First-principles data

When Pd8Pt3Mg2 (space group P-1) is calculated with HSE06, the calculated Eg is 0.00 eV.
When the (100) surface of YZnGa3 (space group I4mm) (10.4 Å film) is calculated with HSE06, the calculated Eg is 0.00 eV.
We ran LDA on the (11-20) face of GaZn2Sc3 (space group P-3m1) (4.7-Å-thick slab) and found that its calculated Eg is 0.00 eV.
We ran HSE06 on the (001) face of PtY2Si (space group P2_1/m) (14.6-Å-thick slab) and found that its calculated Eg is 0.00 eV.
When the (100) face of AgPrSb2 (space group P4/nmm) (4.3-Å-thick slab) is calculated with PBEsol, the calculated Eg is 0.00 eV.
When a (11-20) surface slab of NiLaSi2 (ca. 8 Å thick, in the ordered crystal's own setting, outermost La sites occupied by Y) is calculated with HSE06, the calculated Eg is 0.00 eV.
When Zr2HfN (space group Cmc2_1) is calculated with r²SCAN+SOC, the calculated Eg is 0.00 eV.
We ran MS1 on WMoTa14 (space group Cmmm) and found that its calculated Eg is 0.00 eV.
We ran WC on Pd3Zr3GeSi2 (space group Imm2) and found that its calculated Eg is 0.73 eV.
We ran r2SCAN on the (010) face of NiCoTe4 (space group C2/m) (3.8-Å-thick slab) and found that its calculated Eg is 0.00 eV.
When Pt2BaAs (space group I-42d) is calculated with HSE06, the calculated Eg is 0.00 eV.
We ran r2SCAN on the (11-20) face of Zn2TlCsSb2 (space group P-3m1) (4.5-Å-thick slab) and found that its calculated Eg is 1.23 eV.
When the (10-10) surface of Sc3CuZn3Si2 (space group P-62m) (11.1 Å film) is calculated with HSE06, the calculated Eg is 0.00 eV.
When Bi2InY (space group P4/mmm) is calculated with PBEsol, the calculated Eg is 0.00 eV.
When the (110) face of Cu2O3 (space group Fdd2) (3.7-Å-thick slab) is calculated with LDA, the calculated Eg is 0.00 eV.
When the (100) face of TiSmGe (space group I4/mmm) (6.0-Å-thick slab) is calculated with PBEsol+DMFT (remark: 4f levels left out), the calculated Eg is 0.00 eV.